Computed values

r²SCAN gives Si (Fd-3m) with O on 1.56% of the Si sites (7.7×10²⁰ cm⁻³) (periodic array of neutral dopants, at the undoped r2SCAN lattice, lowest competing form, site symmetry 3m) (remark: not checked against measurements) an energy relative to the lowest-energy form with site symmetry mm2 of 0.42 eV, an average distance from O to its nearest neighbors of 2.214 Å, a distance from O to its closest neighboring atom of 1.924 Å, a maximum O–ligand bond length of 3.083 Å and a deviation of the oxygen position from the ideal site of 0.73 Å.